Task: estimate the rev-vdW-DF2 result for one more NH adsorbate on a Rh(111) slab preloaded with 6.0 NH per nm² (simulation cell of 1.01 nm² in the surface plane).
Answer: nearest surface Rh distance from adsorbate N 1.96 angstrom and adsorbate N–H bond length 1.03 angstrom